SiI4 on a distorted clean cubic TaN(100) surface (coverage 0.65 per nm², intact) was studied in rev-vdW-DF2 (remark: partly dissociated, with a bond stretched by over 18%; the thin slab distorts; the surface is metastable, as it has a lower form; at best metastable, as a reacted form is lower in r2SCAN+rVV10), where its shortest I(adsorbate)-Ta(surface) bond length equals 2.90 Å.